Calculated properties

r2SCAN meta-GGA gives Ta4TlTe2 (space group I4/mmm) a magnetization M of 0.00 μB per atom.